| crystal | case | method | remark | result |
|---|---|---|---|---|
| β-phase Si$_3$N$_4$(0001) covered by 6.0 OH and 6.0 NH per nm² | reaction O-H* + HfCp2Cl2 → O-Hf(C5H5)2Cl* + HCl (HfCp2Cl2 = dichlorobis(cyclopentadienyl)hafnium), surface cell area 1.50 nm² | ωB97M-V//r2SCAN+rVV10 | not checked against measurements; the slab has a lower form | ΔE, separated reactants → adsorbed products -0.36 eV; reaction energy to the fully separated products, referenced to the separated reactants -0.04 eV; ΔE$_{rxn}$ (separated reactants → separated products, surface annealed) -0.49 eV; by-product desorption energy 0.32 eV |
| dissociation of Rh(cyclo[CCHCHCHCH])* into Rh* and cyclo[CCHCHCHCH]* on the Al/Rh-terminated RhAl(110) surface | - | r2SCAN+rVV10//rev-vdW-DF2 | this method puts whole depositions too far uphill | energy change of the surface reaction, each species adsorbed on its own 0.71 eV |
| Langmuir–Hinshelwood step SiCl* + H* → HCl* + Si* on Si-terminated Mo$_3$Si(110) | - | optB88-vdW//rev-vdW-DF2 | not checked against measurements | energy change of the surface reaction, each species adsorbed on its own 0.76 eV |
| clean Cu(111) surface | reaction Si(nBu)(OH)3 → C4H11O3Si* + H* (by C-H scission; Si(nBu)(OH)3 = butyltrihydroxysilane), surface cell area 0.88 nm² | r2SCAN+rVV10 | not checked against measurements | reaction energy to the adsorbed products relative to the separated reactants (annealed surface) -0.45 eV |
| formation of Mo(HF)(NH)F* from Mo(NH$_2$)F$_2$* on the Mo/N-terminated (001) surface of β-Mo$_2$N | - | rev-vdW-DF2 | this method puts whole depositions too far uphill | energy change of the surface reaction, each species adsorbed on its own 1.33 eV |
| the reaction MoHO2Br* + H* → MoO2Br* + H2* on Mo(110) | - | RPBE//rev-vdW-DF2 | this method puts whole depositions too far uphill | energy change of the surface reaction, each species adsorbed on its own 0.71 eV |
| elementary step CH$_3$N(C)CH$_3$* → N(CH$_3$)$_2$* + C* on NiAl(110) with mixed Al/Ni termination | - | r2SCAN+rVV10//rev-vdW-DF2 | not checked against measurements | energy change of the surface reaction, each species adsorbed on its own 0.25 eV |
| breakdown of IrO(CH$_2$CHCHCH$_2$) already adsorbed on iridium (211) into IrO* and CH$_2$CHCHCH$_2$* | - | r2SCAN+rVV10//rev-vdW-DF2 | this method puts whole depositions too far uphill | energy change of the surface reaction, each species adsorbed on its own -0.81 eV |
| the reaction dmbd* + O* → CH3C(CH2)C(CH2)CH2* + OH* on Ru(10-15) | dmbd: 2,3-dimethylbutadiene | RPBE//rev-vdW-DF2 | not checked against measurements | energy change of the surface reaction, each species adsorbed on its own 0.35 eV |
| amorphous HfO$_2$ with 6.7 OH/nm² | reaction [C4H4N]* + Hf(NMe2)4 → NMe2* + [C4H4N]Hf(NMe2)3 (Hf(NMe2)4 = tetrakis(dimethylamido)hafnium) at a full inhibitor layer of pyrrole (bound by pyrrole + OH* → C4H4N* + H2O; 3.3 per nm²), surface cell area 1.19 nm² | r2SCAN+rVV10 | not checked against measurements; one patch of a glass that a learned potential made; other bonds change too | reaction energy to the fully separated products, referenced to the separated reactants 0.15 eV |
| bare TiN(100) surface | reaction pyrrole → C4H4N* + H* (by C-H scission, on the surface's metal atoms), surface cell area 1.16 nm² | RPBE//r2SCAN+rVV10 | not checked against measurements | ΔE, separated reactants → adsorbed products 1.17 eV |
| reaction TaH3Cp2* + H* → TaH3(Cp)* + CpH* on Si-terminated TaSi2(10-12) | - | r2SCAN+rVV10//rev-vdW-DF2 | this method puts whole depositions too far uphill; the surface itself rearranges | energy change of the surface reaction, each species adsorbed on its own -1.33 eV |
| amorphous Si2N2O with 1.7 NH2, 3.4 OH and 3.4 NH per nm² | etch step (*NH)2(*O)SiF + H2O(g) → (*NH)(*O)SiF(OH) + *NH2 (H2O breaking the Si-N back bond), at the Si that starts bonded to F at 1.59, O at 1.64, N at 1.69 and N at 1.71 Å, whose 1.71 Å bond breaks, 1.18 nm² cell | HSE06-D3(BJ)//r2SCAN+rVV10 | not checked against measurements; its edge-sharing tetrahedra may be unusually reactive; one patch of a glass that a learned potential made; one site of one small amorphous model; the surface is metastable, as it has a lower form | reaction energy from separated reactants to product -0.91 eV |
| hydroxylated α-Al2O3(0001), with 15.3 bridging OH per nm² | reaction O-AlMe2* + O3 → O-AlMe(CH2-OOOH)* (oxidant's insertion; following O-H* + AlMe3 → O-AlMe2* + CH4; the grafted Al is bonded to one O and one OH of the surface), 1.37 nm² cell | RPBE//r2SCAN+rVV10 | not checked against measurements; other bonds change too | reaction energy relative to the separated reactants -1.56 eV |
| AlN glass | reaction Al-N + H2O → Al-OH + H-N of one molecule with one Al-N bond, at one 1.86 Å bond picked for a low product, with the attacked Al bonded to 4 N, and the leaving N to 4 Al at angles of 94°, 101° and 139° to the bond | r2SCAN on r2SCAN+rVV10 geometries | the same calculation in r2SCAN+rVV10 missed its lab check on reaction energies; a learned potential made the glass; other bonds change too; the search is unsure in glasses with a metal; the molecule falls apart with no barrier; the attacked bond doesn't fully break | ΔE$_{rxn}$ (vs. free molecule + empty glass, negative = favourable) -2.12 eV |
| reaction Ti(N(CH3)2)Cl2* → Ti(N(CH3)2)Cl* + Cl* on Al-terminated γ-TiAl(110) | - | RPBE//rev-vdW-DF2 | this method puts whole depositions too far uphill; may include the slab's own magnetism | energy change of the surface reaction, each species adsorbed on its own 0.28 eV |
| breakdown of Al(CH$_3$)Cl already adsorbed on nickel (111) into AlCl* and CH$_3$* | - | rev-vdW-DF2 | this method puts whole depositions too far uphill | energy change of the surface reaction, each species adsorbed on its own -0.16 eV |
| H dissociation step SiHN(C(CH$_3$)(NCH(CH$_3$)$_2$))(CH(CH$_3$)$_2$)(ad) → SiN(C(CH$_3$)(NCH(CH$_3$)$_2$))(CH(CH$_3$)$_2$)(ad) + H(ad) on the Ni/Si-terminated NiSi(111) slab | - | rev-vdW-DF2 | not checked against measurements; the surface itself rearranges | energy change of the surface reaction, each species adsorbed on its own -0.78 eV |
| RuH(PF$_3$)$_2$_ads → Ru(PF$_3$)$_2$_ads + H_ads on aluminum-terminated RuAl(100) | - | r2SCAN+rVV10//rev-vdW-DF2 | this method puts whole depositions too far uphill | energy change of the surface reaction, each species adsorbed on its own 0.56 eV |
| amorphous SiO$_2$ with 4.1 OH/nm² | reaction [C6H4N3]* + HfCp(NMe2)3 → NMe2* + [C6H4N3]Hf(C5H5)(NMe2)2 (HfCp(NMe2)3 = (cyclopentadienyl)tris(dimethylamido)hafnium) at a full inhibitor layer of benzotriazole (bound by benzotriazole + OH* → C6H4N3* + H2O; 2.1 per nm²), surface cell area 1.45 nm² | ωB97M-V//r2SCAN+rVV10 | not checked against measurements; one patch of a glass that a learned potential made; the slab has a lower form | ΔE, separated reactants → adsorbed products -1.66 eV |
| Co(0001) bearing 1.2 terrace I per nm² | etch step *Co + *I → CoI(g) (the Co is an adatom, and takes I from the terrace), 0.84 nm² supercell | r2SCAN+rVV10 | not checked against measurements | ΔE$_r$ for forming the adsorbed products, before they desorb 0.02 eV |
| H transfer from adsorbed (CH$_3$)$_3$CN to the Mo/Si-terminated tetragonal MoSi$_2$(110) surface to give CH$_3$C(CH$_2$)(CH$_3$)N* and H* | - | optB88-vdW//rev-vdW-DF2 | not checked against measurements | energy change of the surface reaction, each species adsorbed on its own 0.52 eV |
| reaction SiBr3I* → SiBr3* + I* on Si-terminated ZrSi2(021) (axes c < a < b) | - | RPBE//rev-vdW-DF2 | not checked against measurements | energy change of the surface reaction, each species adsorbed on its own -1.30 eV |
| the reaction CH2CCH* → CHCCH* + H* on Si-terminated IrSi(011) (axes b < a < c) | - | rev-vdW-DF2 | not checked against measurements | energy change of the surface reaction, each species adsorbed on its own 0.26 eV |